formula; system; functional; remark; result
threefold-coordinated Si with two C and one N neighbours and an unpaired dangling bond, near the nitrided SiO2/4H-SiC(11-20) interface; 0.6 Å into the 4H-SiC from interface 1, total charge 0, reaction: Si• + NH3 → Si-NH2 + H; HSE06 + transition-state theory with a kT/h prefactor; "one path at one site in one model; the bonds that change differ from those named; not checked against measurements"; "decadic logarithm of the forward rate constant in 1/s, corrected for zero-point energy, at 125 °C -1.3; decadic logarithm of the forward rate constant in 1/s, corrected for zero-point energy, at 400 °C 4.7; log10 of the backward rate constant in s⁻¹, including ZPE correction, at 125 °C 9.6; log10 of the backward rate constant in s⁻¹, including ZPE correction, at 400 °C 11.2"
host O atom near the interface of a-HfO₂ on a-In₃GaZn₂O₈; 0.7 Å into the amorphous In3GaZn2O8 from interface 2, total charge +1, reaction: O-H → H on another O, sought towards the channel's middle; HSE06 + transition-state theory with a kT/h prefactor; "one path at one site in one model; not checked against measurements"; "decadic logarithm of the forward rate constant in 1/s, corrected for zero-point energy, at 125 °C 10.8; decadic logarithm of the forward rate constant in 1/s, corrected for zero-point energy, at 400 °C 11.9"
Si(001)/SiO₂ interface, model 2; Si dangling bond (backed by three Si, a centre of the Pb family) near the interface, 1.2 Å into the Si from interface 2, total charge 0, reaction: Si• + H2 → Si-H + H; HISS + transition-state theory with a kT/h prefactor; "one path at one site in one model; the released atom ends up bonded, not free; the same calculation in HSE06 missed its lab check"; "decadic logarithm of the forward rate constant in 1/s, corrected for zero-point energy, at 125 °C 6.0; decadic logarithm of the forward rate constant in 1/s, corrected for zero-point energy, at 400 °C 9.1; log10 of the backward rate constant in s⁻¹, including ZPE correction, at 125 °C 4.5; log10 of the backward rate constant in s⁻¹, including ZPE correction, at 400 °C 8.2"
a Si dangling bond (backed by two O and one Ge) near the interface of SiO2 on Ge(001); 1.1 Å into the amorphous SiO2 from interface 2, total charge 0, reaction: Si-H → bare Si + H in a nearby bond; HISS + transition-state theory with a kT/h prefactor; "one path at one site in one model; a route with other bond changes is lower; the same calculation in HSE06 missed its lab check"; "decadic logarithm of the forward rate constant in 1/s, corrected for zero-point energy, at 125 °C -34.3; decadic logarithm of the forward rate constant in 1/s, corrected for zero-point energy, at 400 °C -14.8; log10 of the backward rate constant in s⁻¹, including ZPE correction, at 125 °C -0.1; log10 of the backward rate constant in s⁻¹, including ZPE correction, at 400 °C 5.5"
near-interface oxygen vacancy in a-ZrO₂/a-Al₂O₃; 0.9 Å into the amorphous Al2O3 from interface 1, total charge +1, reaction: H in the O vacancy → the vacancy + H on a nearby anion; HISS + transition-state theory with a kT/h prefactor; "one path at one site in one model; not checked against measurements"; "decadic logarithm of the forward rate constant in 1/s, corrected for zero-point energy, at 125 °C -28.5; decadic logarithm of the forward rate constant in 1/s, corrected for zero-point energy, at 400 °C -11.4"
O-vacancy defect close to the Al₂O₃ (amorphous)/ZnO(112̄0) heterointerface; 2.1 Å into the amorphous Al2O3 from interface 1, total charge +1, reaction: H in the O vacancy → the vacancy + H on a nearby anion; HSE06 + transition-state theory with a kT/h prefactor; "one path at one site in one model; an end point may not be fully relaxed; not checked against measurements"; "decadic logarithm of the forward rate constant in 1/s, corrected for zero-point energy, at 125 °C -19.9; decadic logarithm of the forward rate constant in 1/s, corrected for zero-point energy, at 400 °C -6.3"
an O vacancy near the interface of amorphous SiO2 on amorphous InGaZnO4 (model 2); 6.6 Å into the amorphous InGaZnO4 from interface 1, total charge 0, reaction: the O vacancy + H2 → 2 H on its cations; RPBE + transition-state theory with a kT/h prefactor; "one path at one site in one model; not checked against measurements"; "decadic logarithm of the forward rate constant in 1/s, corrected for zero-point energy, at 125 °C -2.6; decadic logarithm of the forward rate constant in 1/s, corrected for zero-point energy, at 400 °C 4.0; log10 of the backward rate constant in s⁻¹, including ZPE correction, at 125 °C -6.3; log10 of the backward rate constant in s⁻¹, including ZPE correction, at 400 °C 1.8"
near-interface Ga dangling bond with three N back-bonds at Si₃N₄ on both polar faces of GaN; 0.6 Å into the GaN from interface 1, the Ga face, (0001), of GaN against Si3N4, total charge 0, reaction: Ga-H → bare Ga + H on a nearby anion; HISS + transition-state theory with a kT/h prefactor; "one path at one site in one model; a route with other bond changes is lower; not checked against measurements"; "decadic logarithm of the forward rate constant in 1/s, corrected for zero-point energy, at 125 °C -23.6; decadic logarithm of the forward rate constant in 1/s, corrected for zero-point energy, at 400 °C -8.5; log10 of the backward rate constant in s⁻¹, including ZPE correction, at 125 °C -3.1; log10 of the backward rate constant in s⁻¹, including ZPE correction, at 400 °C 3.7"
near-interface Si dangling bond with three N back-bonds at Si₃N₄ on both polar faces of Al₀.₂₅Ga₀.₇₅N; 1.0 Å into the amorphous Si3N4 from interface 2, the N face, (000-1), of Al0.25Ga0.75N against Si3N4, total charge 0, reaction: Si-H → bare Si + H on a nearby anion; RPBE + transition-state theory with a kT/h prefactor; "one path at one site in one model; a route with other bond changes is lower; not checked against measurements"; "decadic logarithm of the forward rate constant in 1/s, corrected for zero-point energy, at 125 °C -20.0; decadic logarithm of the forward rate constant in 1/s, corrected for zero-point energy, at 400 °C -6.3; log10 of the backward rate constant in s⁻¹, including ZPE correction, at 125 °C -2.3; log10 of the backward rate constant in s⁻¹, including ZPE correction, at 400 °C 4.1"
near-interface Si dangling bond backed by three Si, HfO₂ on Si(001); 0.6 Å into the Si from interface 1, the upper (001) face of Si against HfO2, total charge 0, reaction: Si• + H2O → Si-OH + H; LC-ωPBE + transition-state theory with a kT/h prefactor; "one path at one site in one model; the released atom ends up bonded, not free; an end point may not be fully relaxed; more than one step, with one saddle converged; not checked against measurements"; "decadic logarithm of the forward rate constant in 1/s, corrected for zero-point energy, at 125 °C -4.0; decadic logarithm of the forward rate constant in 1/s, corrected for zero-point energy, at 400 °C 3.1; log10 of the backward rate constant in s⁻¹, including ZPE correction, at 125 °C -0.3; log10 of the backward rate constant in s⁻¹, including ZPE correction, at 400 °C 5.3"
an O vacancy near the interface of monoclinic HfO2(001) on amorphous SiO2; 0.8 Å into the monoclinic HfO2 from interface 2, total charge +1, reaction: H in the O vacancy → the vacancy + H on a nearby anion; r2SCAN + transition-state theory with a kT/h prefactor; "one path at one site in one model; not checked against measurements"; "decadic logarithm of the forward rate constant in 1/s, corrected for zero-point energy, at 125 °C -16.4; decadic logarithm of the forward rate constant in 1/s, corrected for zero-point energy, at 400 °C -4.2"
Si dangling bond with mixed Ge/O/Si backbonding near the interface of a HfO₂/SiO₂ stack on Si₀.₇₅Ge₀.₂₅(001) pseudomorphic to Si; 0.6 Å into the Si0.75Ge0.25 from interface 1, the upper (001) face of Si0.75Ge0.25 against SiO2, total charge 0, reaction: Si-H + H2O → Si-OH + H2; r2SCAN + transition-state theory with a kT/h prefactor; "one path at one site in one model; not checked against measurements"; "decadic logarithm of the forward rate constant in 1/s, corrected for zero-point energy, at 125 °C -29.4; decadic logarithm of the forward rate constant in 1/s, corrected for zero-point energy, at 400 °C -11.9"
O-vacancy defect near the Hf₀.₅Zr₀.₅O₂(100) (orthorhombic)/SiO₂ (amorphous) interface; 0.3 Å into the orthorhombic Hf0.5Zr0.5O2 from interface 2, total charge +1, reaction: H in the O vacancy → the vacancy + H on a nearby anion; HSE06 + transition-state theory with a kT/h prefactor; "one path at one site in one model; not checked against measurements"; "decadic logarithm of the forward rate constant in 1/s, corrected for zero-point energy, at 125 °C -13.4; decadic logarithm of the forward rate constant in 1/s, corrected for zero-point energy, at 400 °C -2.4; log10 of the backward rate constant in s⁻¹, including ZPE correction, at 125 °C 0.3; log10 of the backward rate constant in s⁻¹, including ZPE correction, at 400 °C 5.7"
•N=Si2 center near the interface of Si₃N₄ on Si(001); 1.6 Å into the amorphous Si3N4 from interface 2, total charge 0, reaction: N• + H2 → N-H + H; HSE06 + transition-state theory with a kT/h prefactor; "one path at one site in one model; the bonds that change differ from those named; the released atom ends up bonded, not free; a carrier stays in the bands, so the reacting atoms have another charge; not checked against measurements"; "decadic logarithm of the forward rate constant in 1/s, corrected for zero-point energy, at 125 °C 10.1; decadic logarithm of the forward rate constant in 1/s, corrected for zero-point energy, at 400 °C 11.5; log10 of the backward rate constant in s⁻¹, including ZPE correction, at 125 °C 7.4; log10 of the backward rate constant in s⁻¹, including ZPE correction, at 400 °C 9.9"
an N vacancy near the interface of SiO2 on the polar faces of GaN; 1.3 Å into the GaN from interface 1, the Ga face, (0001), of GaN against SiO2, total charge +1, reaction: the N vacancy + H2 → 2 H on its cations; HSE06 + transition-state theory with a kT/h prefactor; "one path at one site in one model; not checked against measurements"; "decadic logarithm of the forward rate constant in 1/s, corrected for zero-point energy, at 125 °C -3.8; decadic logarithm of the forward rate constant in 1/s, corrected for zero-point energy, at 400 °C 3.3; log10 of the backward rate constant in s⁻¹, including ZPE correction, at 125 °C -11.4; log10 of the backward rate constant in s⁻¹, including ZPE correction, at 400 °C -1.3"
an N vacancy near the interface of Al2O3 on Al0.25Ga0.75N(0001); 4.0 Å into the Al0.25Ga0.75N from interface 1, the Ga face, (0001), of Al0.25Ga0.75N against Al2O3, total charge +2, reaction: H in the N vacancy → the vacancy + H on a nearby anion; HISS + transition-state theory with a kT/h prefactor; "one path at one site in one model; not checked against measurements"; "decadic logarithm of the forward rate constant in 1/s, corrected for zero-point energy, at 125 °C -20.0; decadic logarithm of the forward rate constant in 1/s, corrected for zero-point energy, at 400 °C -6.3"
threefold-coordinated In atom (two P neighbors, one O neighbor, one dangling bond) near the Al₂O₃/In-terminated InP(001) interface; 0.5 Å into the InP from interface 1, the upper cation-terminated (001) face of InP against Al2O3, total charge 0, reaction: In• + H2 → In-H + H; LC-ωPBE + transition-state theory with a kT/h prefactor; "one path at one site in one model; the released atom ends up bonded, not free; not checked against measurements"; "decadic logarithm of the forward rate constant in 1/s, corrected for zero-point energy, at 125 °C -0.9; decadic logarithm of the forward rate constant in 1/s, corrected for zero-point energy, at 400 °C 5.0"
an N dangling bond (backed by two Si) near the interface of Si2N2O on Si(001); 0.9 Å into the amorphous Si2N2O from interface 1, total charge -1, reaction: N-H + H in a bond of the channel → bare N + H2; HSE06 + transition-state theory with a kT/h prefactor; "one path at one site in one model; the bonds that change differ from those named; not checked against measurements"; "decadic logarithm of the forward rate constant in 1/s, corrected for zero-point energy, at 125 °C -4.5; decadic logarithm of the forward rate constant in 1/s, corrected for zero-point energy, at 400 °C 2.8; log10 of the backward rate constant in s⁻¹, including ZPE correction, at 125 °C 2.7; log10 of the backward rate constant in s⁻¹, including ZPE correction, at 400 °C 7.1"
host O atom near the interface of a-HfO₂ on a-InGaZnO₄; 2.0 Å into the amorphous InGaZnO4 from interface 2, total charge +1, reaction: O-H → H on another O, sought towards the channel's middle; HSE06 + transition-state theory with a kT/h prefactor; "one path at one site in one model; may include a change elsewhere in the stack; more than one step, with one saddle converged; not checked against measurements"; "decadic logarithm of the forward rate constant in 1/s, corrected for zero-point energy, at 125 °C 2.0; decadic logarithm of the forward rate constant in 1/s, corrected for zero-point energy, at 400 °C 6.7; log10 of the backward rate constant in s⁻¹, including ZPE correction, at 125 °C -3.9; log10 of the backward rate constant in s⁻¹, including ZPE correction, at 400 °C 3.2"
regular Al-O bond near the interface of orthorhombic Hf0.5Zr0.5O2(100) on amorphous Al2O3; 1.1 Å into the amorphous Al2O3 from interface 1, total charge 0, reaction: Al-O + H2 → Al-H + H-O; r2SCAN+rVV10 + transition-state theory with a kT/h prefactor; "one path at one site in one model; an end point may not be fully relaxed; not checked against measurements"; "decadic logarithm of the forward rate constant in 1/s, corrected for zero-point energy, at 125 °C 3.6; decadic logarithm of the forward rate constant in 1/s, corrected for zero-point energy, at 400 °C 7.6; log10 of the backward rate constant in s⁻¹, including ZPE correction, at 125 °C 8.3; log10 of the backward rate constant in s⁻¹, including ZPE correction, at 400 °C 10.4"
an O vacancy near the interface of amorphous Al2O3 on amorphous InGaZnO4; 6.4 Å into the amorphous InGaZnO4 from interface 1, total charge +2, reaction: H in the O vacancy + H on a nearby anion → the vacancy + H2; HISS + transition-state theory with a kT/h prefactor; "one path at one site in one model; may include a change elsewhere in the stack; not checked against measurements"; "decadic logarithm of the forward rate constant in 1/s, corrected for zero-point energy, at 125 °C 6.3; decadic logarithm of the forward rate constant in 1/s, corrected for zero-point energy, at 400 °C 9.2; log10 of the backward rate constant in s⁻¹, including ZPE correction, at 125 °C 7.6; log10 of the backward rate constant in s⁻¹, including ZPE correction, at 400 °C 10.0"
an O vacancy near the interface of amorphous Al2O3 on amorphous InGa3Zn2O8; 2.6 Å into the amorphous InGa3Zn2O8 from interface 1, total charge 0, reaction: the O vacancy + H2 → 2 H on its cations; HSE06 + transition-state theory with a kT/h prefactor; "one path at one site in one model; not checked against measurements"; "decadic logarithm of the forward rate constant in 1/s, corrected for zero-point energy, at 125 °C 0.3; decadic logarithm of the forward rate constant in 1/s, corrected for zero-point energy, at 400 °C 5.7; log10 of the backward rate constant in s⁻¹, including ZPE correction, at 125 °C -2.0; log10 of the backward rate constant in s⁻¹, including ZPE correction, at 400 °C 4.3"
SiO₂ on biaxially strained Si₀.₇₅Ge₀.₂₅(001) (in-plane lattice constant of Si); Si dangling bond (backed by two Si and one Ge, a model of the Pb1 centre) near the interface, 1.0 Å into the Si0.75Ge0.25 from interface 1, total charge 0, reaction: Si• + HCl → Si-Cl + H; RPBE + transition-state theory with a kT/h prefactor; "one path at one site in one model; a route with other bond changes is lower; not checked against measurements"; "decadic logarithm of the forward rate constant in 1/s, corrected for zero-point energy, at 125 °C -7.1; decadic logarithm of the forward rate constant in 1/s, corrected for zero-point energy, at 400 °C 1.3; log10 of the backward rate constant in s⁻¹, including ZPE correction, at 125 °C 9.1; log10 of the backward rate constant in s⁻¹, including ZPE correction, at 400 °C 10.9"
Si dangling-bond defect with one Si–O and two Si–Si back bonds near the interface of the HfO₂/nitrided SiO₂ bilayer on (001)-oriented Si; 0.4 Å into the Si from interface 4, the lower (001) face of Si against SiO2, total charge 0, reaction: Si• + H2 → Si-H + H; RPBE + transition-state theory with a kT/h prefactor; "one path at one site in one model; the released atom ends up bonded, not free; more than one step, with one saddle converged; the same calculation in HSE06 missed its lab check"; "decadic logarithm of the forward rate constant in 1/s, corrected for zero-point energy, at 125 °C -0.3; decadic logarithm of the forward rate constant in 1/s, corrected for zero-point energy, at 400 °C 5.3"
a Si dangling bond (backed by two Si and one Ge) near the interface of HfO2/SiO2 on Si0.5Ge0.5(001) strained to Si; 0.5 Å into the Si0.5Ge0.5 from interface 1, the upper (001) face of Si0.5Ge0.5 against SiO2, total charge 0, reaction: Si• + H2 → Si-H + H; r2SCAN + transition-state theory with a kT/h prefactor; "one path at one site in one model; the bonds that change differ from those named; the released atom ends up bonded, not free; the same calculation in HSE06 missed its lab check"; "decadic logarithm of the forward rate constant in 1/s, corrected for zero-point energy, at 125 °C -3.6; decadic logarithm of the forward rate constant in 1/s, corrected for zero-point energy, at 400 °C 3.4; log10 of the backward rate constant in s⁻¹, including ZPE correction, at 125 °C -0.8; log10 of the backward rate constant in s⁻¹, including ZPE correction, at 400 °C 5.1"
trivalent Si center back-bonded to two Si atoms and one O atom near the interface of Si(001)/SiO₂/Hf₀.₅Zr₀.₅O₂; 0.6 Å into the Si from interface 1, the upper (001) face of Si against SiO2, total charge 0, reaction: Si• + H2 → Si-H + H; r2SCAN+rVV10 + transition-state theory with a kT/h prefactor; "one path at one site in one model; the released atom ends up bonded, not free; the same calculation in HSE06 missed its lab check"; "decadic logarithm of the forward rate constant in 1/s, corrected for zero-point energy, at 125 °C 3.8; decadic logarithm of the forward rate constant in 1/s, corrected for zero-point energy, at 400 °C 7.7; log10 of the backward rate constant in s⁻¹, including ZPE correction, at 125 °C 6.2; log10 of the backward rate constant in s⁻¹, including ZPE correction, at 400 °C 9.2"
regular Al-O bond near the interface of Al2O3 on GaN(0001); 1.6 Å into the amorphous Al2O3 from interface 1, the Ga face, (0001), of GaN against Al2O3, total charge 0, reaction: among the atoms of Al-O + H2, a step that breaks Ga-O, O-Al and H-H and forms Ga-H and O-H; HISS + transition-state theory with a kT/h prefactor; "one path at one site in one model; a more direct path may be much lower; not checked against measurements"; "decadic logarithm of the forward rate constant in 1/s, corrected for zero-point energy, at 125 °C 1.9; decadic logarithm of the forward rate constant in 1/s, corrected for zero-point energy, at 400 °C 6.6; log10 of the backward rate constant in s⁻¹, including ZPE correction, at 125 °C 6.9; log10 of the backward rate constant in s⁻¹, including ZPE correction, at 400 °C 9.6"
DB_As (back bonds to two Ga) near the interface between Al₂O₃ and (001)-oriented GaAs with As termination; 0.7 Å into the GaAs from interface 1, the upper As-terminated (001) face of GaAs against Al2O3, total charge 0, reaction: As-H → bare As + H in a nearby bond; HSE06 + transition-state theory with a kT/h prefactor; "one path at one site in one model; the bonds that change differ from those named; not checked against measurements"; "decadic logarithm of the forward rate constant in 1/s, corrected for zero-point energy, at 125 °C -6.9; decadic logarithm of the forward rate constant in 1/s, corrected for zero-point energy, at 400 °C 1.4; log10 of the backward rate constant in s⁻¹, including ZPE correction, at 125 °C 6.6; log10 of the backward rate constant in s⁻¹, including ZPE correction, at 400 °C 9.4"
S vacancy near the interface between amorphous HfO₂ and monolayer WS₂, HfO₂ on top; 1.5 Å into the monolayer WS2 from interface 1, total charge +1, reaction: H in the S vacancy → the vacancy + H on a nearby anion; HISS + transition-state theory with a kT/h prefactor; "one path at one site in one model; not checked against measurements"; "decadic logarithm of the forward rate constant in 1/s, corrected for zero-point energy, at 125 °C -9.7; decadic logarithm of the forward rate constant in 1/s, corrected for zero-point energy, at 400 °C -0.2; log10 of the backward rate constant in s⁻¹, including ZPE correction, at 125 °C -25.7; log10 of the backward rate constant in s⁻¹, including ZPE correction, at 400 °C -9.7"
As_2O≡Ga• near Al₂O₃ on cation-terminated In₀.₅Ga₀.₅As(001); 0.5 Å into the In0.5Ga0.5As from interface 2, the lower cation-terminated (001) face of In0.5Ga0.5As against Al2O3, total charge 0, reaction: Ga-H → H in one of that atom's back bonds; RPBE + transition-state theory with a kT/h prefactor; "one path at one site in one model; the bonds that change differ from those named; not checked against measurements"; "decadic logarithm of the forward rate constant in 1/s, corrected for zero-point energy, at 125 °C -3.8; decadic logarithm of the forward rate constant in 1/s, corrected for zero-point energy, at 400 °C 3.2; log10 of the backward rate constant in s⁻¹, including ZPE correction, at 125 °C 2.3; log10 of the backward rate constant in s⁻¹, including ZPE correction, at 400 °C 6.9"
host O atom near the interface of a-Al₂O₃ on a-InGaZn₄O₇; 2.6 Å into the amorphous InGaZn4O7 from interface 2, total charge +1, reaction: O-H → H on another O, sought towards the channel's middle; HSE06 + transition-state theory with a kT/h prefactor; "one path at one site in one model; not checked against measurements"; "decadic logarithm of the forward rate constant in 1/s, corrected for zero-point energy, at 125 °C 1.0; decadic logarithm of the forward rate constant in 1/s, corrected for zero-point energy, at 400 °C 6.1; log10 of the backward rate constant in s⁻¹, including ZPE correction, at 125 °C 2.0; log10 of the backward rate constant in s⁻¹, including ZPE correction, at 400 °C 6.7"
trivalent Si center back-bonded to two Si atoms and one O atom near the Si(001)/Al₂O₃ interface; 0.6 Å into the Si from interface 2, the lower (001) face of Si against Al2O3, total charge 0, reaction: Si-H → bare Si + H in a nearby bond; HSE06 + transition-state theory with a kT/h prefactor; "one path at one site in one model; this method missed its lab check"; "decadic logarithm of the forward rate constant in 1/s, corrected for zero-point energy, at 125 °C -20.5; decadic logarithm of the forward rate constant in 1/s, corrected for zero-point energy, at 400 °C -6.6; log10 of the backward rate constant in s⁻¹, including ZPE correction, at 125 °C 5.7; log10 of the backward rate constant in s⁻¹, including ZPE correction, at 400 °C 8.9"